DFT results

Calculations on In4Al3GaO12 (No. 2) with B3LYP yield a theoretical Eg^dir of 4.128 eV.
With optB86b-vdW, we obtain for Y3NbO7 (Cmcm) a theoretical Eg^dir of 3.038 eV.
Calculations on GaBP2 (No. 115) with GW (G₀W₀@r²SCAN) yield a theoretical Eg^dir of 1.616 eV.
Calculations on Hg2Zn2Se3Te (No. 5) with HSE06 yield a theoretical Eg^dir of 0.892 eV and a hole effective mass mh* harmonically averaged over directions of 0.168 mₑ.